Computed values

Calculations on neutral antisite germanium on the tin sublattice (Ge_Sn) in SnGeSTe (space group #160) (supercell size: 28 atoms, reference: pure elements) with r²SCAN (remark: doubtful: it includes the strain energy of another functional's geometry) yield a formation enthalpy of 0.49 eV.

With PBEsol, we obtain for a neutral missing nitrogen atom (v_N) (next to 4 Mo and 2 W) in MoWN2 (space group #26) (supercell size: 32 atoms, reference: pure elements) a formation enthalpy of 1.96 eV.

Calculations on a neutral missing tungsten atom (v_W) (site 3 of 3) in MoW3Se8 (space group #25) (supercell size: 24 atoms, reference: pure elements) with vdW-DF-C09 (remark: doubtful: it includes the strain energy of another functional's geometry) yield a formation enthalpy of 4.66 eV.

Calculations on the neutral cadmium self-interstitial (Cd_i) in ZnMg2CdO4 (space group #6) (supercell size: 32 atoms, reference: pure elements) with PBEsol yield a formation enthalpy of 2.98 eV.